Computed values

According to HSE06, as a correction to r2SCAN, the (10-10) surface of wurtzite BeTe (P63mc) has a HSE06 ionization potential of 5.56 eV and a HSE06 electron affinity of 2.65 eV.